monoclinic HfO2(-111), OH-terminated with 2.3 terminal and 2.3 bridging groups per nm², to which 6.1 HCl per nm² were added, recoil ejection of HCl from the surface, 0 K, 1.31 nm² cell, kick of HCl as one unit along the outward surface normal, not covalently bound, Cl outermost | RPBE on r2SCAN geometries (remark: not checked against measurements) | frozen-geometry removal energy E_rem of neutral HCl: 0.10 eV
slab of Si(100)-(2×1) with each dimer atom capped by one Cl and 0.8 caps per nm² subsequently exchanged for F, recoil ejection of SiF from the surface, SiF group with 3 Si–Si bonds to the solid and its Si at 1.95 Å below the outermost atom, launched as a whole along the outward normal, 1.18 nm² surface cell, T = 0 K | r2SCAN+rVV10 on r2SCAN geometries (remark: the same calculation in r2SCAN missed its lab check on differences between elements' cohesive energies) | frozen-geometry removal energy E_rem of neutral SiF: 6.45 eV
rearranged amorphous SiO2 with free OH, then modified by adding 5.5 HF per nm², recoil ejection of H from the surface, kick along the outward normal to the H atom and not to its ligands, which has 1 H-F bond to the surface or its ligands and lies 2.42 Å below the highest atom, 1.45 nm² cell at 0 K | PBEsol on r2SCAN geometries (remark: not checked against measurements; a learned potential made the glass) | unrelaxed binding energy of H (cost of removal as a neutral atom, all atoms fixed): 6.22 eV